| crystal | system | method | remark | net s spin on the atom (in its PAW sphere) [electrons] | net p spin on the atom (in its PAW sphere) [electrons] | net d spin on the atom (in its PAW sphere) [electrons] |
|---|---|---|---|---|---|---|
| amorphous InGaZnO4 of low density (5.24 g/cm³) | Ga atom (neighbours O at 1.81, 1.82 and 1.85 Å; nearest metal Ga at 3.12 Å; 1.74 Å from the defect) with the most spin in its sphere at an O vacancy (charge +1; the missing O was bonded to 2 Ga and 2 Zn; nearest metals Ga at 1.7 Å, Ga at 1.9 Å, Zn at 2.5 Å, Zn at 3.3 Å and Zn at 3.7 Å) | LAK on r2SCAN geometries | a learned potential made the glass; this form is never the stable one in HSE06 | 0.053 | 0.075 | 0.012 |